r2SCAN meta-GGA gives CaRhAl [Pbcm, #57] a CIELAB lightness of 78, an a* of 0.00, a b* (CIELAB color) of 5 and a CIE 1976 a,b chroma of 5.
r2SCAN meta-GGA predicts that PdZn2Al [P63/mmc, #194] has an average atomic basin volume of palladium from Bader analysis of 23.6 Å^3, an average atomic basin volume of zinc from Bader analysis of 14.3 Å^3 and an average atomic basin volume of aluminum from Bader analysis of 8.9 Å^3.
r²SCAN+rVV10 predicts that Na3Nd2HoSe6 [C2/m, #12] has an electron effective mass mn* (density of states) of 1.3 m₀, an electron effective density of states (Nc) at 300 K of 3.6e+19 per cm³, an energy separation between the two lowest conduction bands of 0.36 eV, a hole effective mass of 1.0 m₀, a DOS effective mass m*_DOS (holes) of 2.1 m₀ and a valence-band effective DOS at 300 K of 7.6e+19 per cm³.
r2SCAN meta-GGA gives Zr3Rh5 [Cmmm, #65] an unscreened Drude plasma frequency ħω_p of 3.41 eV, a lowest of the three principal unscreened plasma energies of 3.21 eV, an energy of the lowest plasmon mode of 10.21 eV, a solar absorptance at zero transmittance of 43 %, a VLT (10 nm film) of 21 % and a hyperbolic bandwidth of 0.00 eV.
r²SCAN+rVV10 predicts that C15H16ClNO2S [P-1, #2] has an electron effective mass mn* (density of states) of 3.0 m₀, an electron effective density of states (Nc) at 300 K of 1.3e+20 per cm³, an energy separation between the two lowest conduction bands of 0.04 eV, a hole effective mass of 29 m₀, a DOS effective mass m*_DOS (holes) of 13 m₀ and a valence-band effective DOS at 300 K of 1.2e+21 per cm³.
r2SCAN meta-GGA predicts that RbKCuF4 [Cmcm] has a shortest Cu–F bond length of 1.91 Å, a shortest Rb–F bond length of 2.72 Å and a shortest K–F bond length of 2.74 Å.
r2SCAN meta-GGA gives ScPd2Zn3 [P6/mmm, #191] an EFG Vzz (Sc) of 5.51 ×10²¹ V/m², a Sc quadrupolar asymmetry parameter ηQ of 0.00, a magnitude of CQ(Sc) of 29.3 MHz, a frequency of the uppermost Sc NQR line of 6.28 MHz, an EFG Vzz (Pd) of 0.40 ×10²¹ V/m² and a Pd quadrupolar asymmetry parameter ηQ of 0.00.
r2SCAN meta-GGA gives Mn2Hg5 [P4/mbm] a hyperbolic bandwidth of 0.00 eV and an average interband contribution to Im(ε) in the 800–2500 nm range of 55.
r²SCAN with spin–orbit coupling gives BaSrHfZrO6 [P21, #4] a spin-orbit-induced spin splitting in the valence band of 0.00 meV, an energy separation of the spin-split conduction bands of 0.00 meV and a conduction band spin splitting parameter αc of 0.08 eV Å.
r2SCAN meta-GGA predicts that ScCo2Sb [Fm-3m, #225] has an average partial charge on scandium by Bader partitioning of 1.44 e, an average partial charge on cobalt by Bader partitioning of -0.48 e and an average partial charge on antimony by Bader partitioning of -0.49 e.
HSE06 hybrid DFT gives Li2CoRh2O6 [C2/m, #12] a computed energy band gap of 1.66 eV.
r²SCAN+rVV10 gives Rb3TlW2S8 [P-3m1, #164] a 4p orbital population per Rb atom (occupied states) of 6.0, a rubidium 4p band centre (filled states only, valence band top at zero) of -10.29 eV, a 6s orbital population per Tl atom (occupied states) of 1.8, a thallium 6s band centre (filled states only, valence band top at zero) of -3.86 eV, a 6p orbital population per Tl atom (occupied states) of 1.1 and a 5d orbital population per W atom (occupied states) of 4.6.
r2SCAN meta-GGA predicts that NiPd12Pt3 [P4/mmm, #123] has a plasma frequency of 5.34 eV, a root-mean-square Fermi velocity of 3.40 ×10⁵ m/s, a product of electrical resistivity ρ and carrier mean free path λ of 7.80 ×10⁻¹⁶ Ω m², a minimum plasma frequency of 4.88 eV, a largest principal plasma frequency of 5.56 eV and a ρλ product along the best axis of 7.17 ×10⁻¹⁶ Ω m².
r2SCAN meta-GGA predicts that SrRhF6 [R-3, #148] has a volume of 12.7 Å3/atom.
r²SCAN with spin–orbit coupling gives PdC10N2H8I2Cl2 [P-1] a spin-orbit-induced spin splitting in the valence band of 0.00 meV, an α (VB spin splitting) of 0.00 eV Å, an energy separation of the spin-split conduction bands of 0.00 meV and a conduction band spin splitting parameter αc of 0.00 eV Å.
r²SCAN+U gives Zn3Cr3O8 [R-3m] a formation enthalpy of -2.05 eV atom⁻¹.
r2SCAN meta-GGA predicts that Ca4PdPt2 [R-3m, #166] has a computed electronic band gap Eg with SOC included of 0.00 eV.
r2SCAN meta-GGA predicts that Sc2Mg3Ni2 [Cmmm, #65] has a shortest Ni–Ni distance of 2.43 Å, a shortest Sc–Ni bond length of 2.61 Å, a shortest Mg–Ni bond length of 2.71 Å and a shortest Mg–Mg distance of 3.10 Å.
r²SCAN+U predicts that BaEr2CoO5 [Immm, #71] has a non-4f contribution to the total magnetic moment of 0.00 μB per formula unit.
r2SCAN meta-GGA predicts that CeCo2Al8 [Pbam, #55] has an average partial charge on cerium by Bader partitioning of 1.15 e, an average partial charge on cobalt by Bader partitioning of -4.44 e and an average partial charge on aluminum by Bader partitioning of 0.97 e.
r2SCAN meta-GGA predicts that Ba2SrRhO6 [C2/m, #12] has a slope of Eg versus pressure of 6.3 meV/GPa, a computed band-gap deformation potential dE_g/d ln V of -0.69 eV, a computed volume deformation potential of the minimum direct band gap of -1.29 eV, a logarithmic derivative of the magnetic moment with respect to volume of 0.12 and a K of 109 GPa.
r2SCAN meta-GGA gives La2H5 [I41/amd, #141] an average interband contribution to Im(ε) in the 800–2500 nm range of 4.6.
r2SCAN meta-GGA predicts that ScCoNiZn [F-43m, #216] has an ε2 at 0.5 eV excluding the intraband (Drude) term of 67, an ε2 at 0.75 eV excluding the intraband (Drude) term of 40, an ε2 at 1 eV excluding the intraband (Drude) term of 34, an ε2 at 1.25 eV excluding the intraband (Drude) term of 32, an ε2 at 1.5 eV excluding the intraband (Drude) term of 27 and an ε2 at 2 eV excluding the intraband (Drude) term of 22.
r2SCAN meta-GGA predicts that Sc2ZnAl [Fm-3m, #225] has a C11 of 112 GPa, a C12 of 67.0 GPa and a C44 of 89.6 GPa.
r2SCAN meta-GGA gives LaPdAu4 [P-6m2, #187] an EFG Vzz (La) of 12.7 ×10²¹ V/m², a La quadrupolar asymmetry parameter ηQ of 0.00, a magnitude of CQ(La) of 63.4 MHz, a frequency of the uppermost La NQR line of 13.6 MHz, an EFG Vzz (Pd) of -7.28 ×10²¹ V/m² and a Pd quadrupolar asymmetry parameter ηQ of 0.00.
r2SCAN meta-GGA predicts that RbH3P2O6 [P-1, #2] has an effective mass of electrons at an angle of 14° to [1−11] of 1.6 m₀, an electron mass 23° off the a-axis of 2.0 m₀ and an effective mass of electrons at an angle of 16° to [1−1−1] of 8.8 m₀.
r²SCAN+rVV10 predicts that Pb2RuCl8 [C2/m, #12] has an electron effective mass along [100] of 15 m₀ and an electron effective mass along [010] of 29 m₀.
r2SCAN meta-GGA gives LaCeCu2O2Te2 [P4mm] a formation enthalpy of -2.04 eV atom⁻¹.
r2SCAN meta-GGA gives the Mössbauer hyperfine parameters of 119Sn in Li4SnP6O18 [P1, #1] a Sn isomer shift δ (vs. CaSnO3 or SnO2) of 4.26 mm/s, a ΔEQ(Sn) of 0.87 mm/s, an EFG Vzz (Sn) of -9.81 ×10²¹ V/m² and a Sn quadrupolar asymmetry parameter ηQ of 0.67.
r²SCAN+U predicts that KSrUBr6 [P-31c] has a magnetic moment at the U site of 2.79 μ_B.
HSE06 hybrid DFT predicts that Rb2NaBiBr6 [P21/c] has a computed energy band gap of 4.09 eV.
r2SCAN meta-GGA gives Ca4GaSnN2 [Amm2, #38] a ratio of absorption cross-section to particle volume for a small sphere suspended in water at wavelengths of 400 to 700 nm of 22 μm²/μm³ and a ratio of absorption cross-section to particle volume for a small sphere suspended in water at wavelengths of 700 to 1350 nm of 4.7 μm²/μm³.